Computed values

* InSbS (space group Pm): HSE06+D3 mean atomic volume 31.4 Å³/atom
* Sc₂S (space group P6₃mc), N incorporated on the S sublattice, substitution level 1/8: GAM (remark: doubtful: the average over energy may be far from the value at the Fermi level itself, and can even change the other way) DOS near E_F (about ±0.4 eV) 0.912 states/eV per atom
* CoAuSn₂ (space group P3̄m1): r²SCAN ΔE_f -0.04 eV/atom
* InGa₂P₃ (space group C2), neutral In-on-Ga antisite defect (site 2 of 2), 36 atoms per supercell: r²SCAN average outward breathing displacement of the defect's nearest neighbours 0.143 Å, maximum host-atom displacement 0.151 Å
* MoCr (space group Pm3̄m), (110) surface plane, 10.5-Å-thick slab: HSE12s theoretical band gap E_g 0.00 eV
* L12 VCo₃, Re incorporated on the vanadium sublattice, substitution level 1/8: r²SCAN energy of substitution 0.86 eV
* Sr3SiN3 (space group R-3): MACE-MPA-0 (machine-learned potential) mean atomic volume 18.3 Å³/atom
* IrGeP (space group Pmn2₁): GGA-PBEsol ΔE_f -0.54 eV/atom
* ordered PtSe₁.₅Te₀.₅ (space group P2₁/m), two-dimensional crystal, 1-layer slab: HSE06+D3(BJ) theoretical E_g (direct) 1.295 eV
* SrAgAl₂Si (space group Imm2), (010) surface plane, 4.4-Å-thick slab: HSE12s DOS near E_F (about ±0.2 eV) 0.204 states/eV per atom
* AlVO4 (space group F-43m), Ti substituting for V, 25% Ti: DFT-LDA theoretical maximum gap around the Fermi energy 3.051 eV, theoretical gap between the highest occupied and lowest unoccupied levels 0.000 eV
* CaIrP (space group P2₁3), Au incorporated on the Ir sublattice, substitution level 1/8: r²SCAN energy of substitution 0.87 eV